DFT results

| formula | space group | case | functional | remark | energy of formation [eV] |
|---|---|---|---|---|---|
| Ga₅Al₂P₅As₂ | Cm, #8 | neutral phosphorus vacancy (V_P) (site 4 of 5), 28-atom cell, chemical potentials of the pure elements | DFT (LDA) | doubtful: it includes the strain energy of another functional's geometry | 3.74 |
| Sr2Pt4AlSi3 | P-4m2 | neutral Al-on-Sr antisite, 30-atom cell, from the pure elements | DFT (r2SCAN) | - | 3.15 |
| Pt₂Pd₅Al | Pbam, #55 | neutral aluminum vacancy (V_Al), 32-atom cell, chemical potentials of the pure elements | hybrid DFT (HSE06) | doubtful: it includes the strain energy of another functional's geometry | 4.43 |
| HfPtSe₂Te₂ | - | neutral platinum-on-hafnium antisite defect (Pt_Hf) in a sheet, 36-atom cell, chemical potentials of the pure elements | GAM | doubtful: it includes the strain energy of another functional's geometry | 1.28 |
| HfTa₅C₆ | P3̄m1, #164 | neutral tantalum-on-hafnium antisite defect (Ta_Hf), 48-atom cell, chemical potentials of the pure elements | r2SCAN+SOC | doubtful: it includes the strain energy of another functional's geometry | 0.94 |
| Ga2AlPSb2 | I-4m2 | neutral Al vacancy, 30-atom cell, from the pure elements | vdW-DF2 | doubtful: it includes the strain energy of another functional's geometry | 1.12 |
| VMo₄Ge₃ | C2/c, #15 | neutral molybdenum-on-vanadium antisite defect (Mo_V), 32-atom cell, chemical potentials of the pure elements | BEEF-vdW | doubtful: it includes the strain energy of another functional's geometry | 0.54 |
| YScAgIn | F4̄3m, #216 | neutral silver-on-indium antisite defect (Ag_In), 32-atom cell, chemical potentials of the pure elements | r2SCAN+SOC | - | 0.78 |
| Pd₄Cu₅ | Immm, #71 | neutral copper-on-palladium antisite defect (Cu_Pd), Cu-rich limit, 27-atom supercell | DFT (r2SCAN) | - | -0.14 |
| PbP₂O₆ | P2₁/c, #14 | neutral phosphorus vacancy (V_P) (site 1 of 4), 72-atom cell, chemical potentials of the pure elements | hybrid DFT (HSE06) | - | 10.93 |
| NaCuMnSe2 | Cm | neutral Mn vacancy, 30-atom cell, from the pure elements | DFT-PBEsol | - | 0.55 |
| Li2PtF6 | P42/mnm | neutral F vacancy (site 1 of 2), 36-atom cell, from the pure elements | r2SCAN+rVV10 | doubtful: it includes the strain energy of another functional's geometry | 3.58 |